Computed values

monoclinic FeCo₂NiB₄ in Pm, biaxially strained by -1% in the (010) plane by DFT-LDA → volume 7.3 Å^3/atom
tetragonal Be₃CaO₄ in I-42m by r2SCAN meta-GGA → theoretical energy gap 5.74 eV